Within DD-PBE0 on HSE06 geometries, the (N_O–Si_La) defect complex in hexagonal La2O3 (#164) (charge -1, spin 1/2, on the O site with 4 La at a mean 2.39 Å, about C1 symmetry, nucleus: La with 7 O at 2.41 to 2.94 Å, with the most spin) (remark: this charge is never the stable one; the cell is far too small for this state; the isotropic part lacks core polarization) is found to have a ¹³⁹La Fermi contact hyperfine coupling of 35.5 MHz and a lanthanum-139 axial hyperfine parameter b (with A∥ = a + 2b) of 11.2 MHz.